[revPBE] BeAl (space group P-6m2): N(E) within ~0.2 eV of EF = 0.368 states/eV per atom, mean magnitude of the group velocity on the Fermi surface = 12.15 10⁵ m/s
[DFT-PBE] ZrSrO₃ (space group Pm3̄m, no. 221), at a pressure of 12 GPa: unit-cell parameter a = 4.079 Å, mass per unit volume = 5.550 g/cc, mean nearest-neighbour (NN) spacing = 2.208 Å, average nearest-neighbor distance at the 6-coordinate Zr site = 2.039 Å [experiment: ZrSrO3 (cubic perovskite, Pm-3m) at ambient pressure: a = 4.154 Å (high-temperature phase, stable above 1360 K), density = 5.48 g/cm³ (pycnometry)]
[HSE06@PBE] Sb₄S₃Se₃, free-standing 2D crystal: calculated minimum direct band gap = 1.827 eV
[Tersoff (force field)] Ge₇Si₃ (space group R3m, no. 160), +1% equibiaxial strain in (112̄0): strain energy per atom = 2.470 meV atom⁻¹, mean in-plane stress σ∥ (positive = tensile) = 1.783 GPa